* (001) facet of monoclinic-phase HfO₂, fluorinated to 7.6 bridging F per nm², surface Hf atom (bonded to 5 O and 2 F, and to F of the adsorbate; 1.5 Å below the adsorbate-free surface's top heavy atom) beside intact adsorbed MoF6, at a coverage of 0.95/nm²: HSE06 ΔSCF on r2SCAN+rVV10 geometries (remark: its lab check passed, but had no case like this; one of several forms of this termination; the surface is metastable, as it has a lower form; partly dissociated, with a bond stretched by over 18%; its calibration, in a metal, may not carry over; at best metastable, as a reacted form is lower; less sure for a transition metal in a compound) binding energy E_b of the hafnium 4f7/2 level with respect to the vacuum level of the surface without adsorbates (calibrated to one measured line) 23.33 eV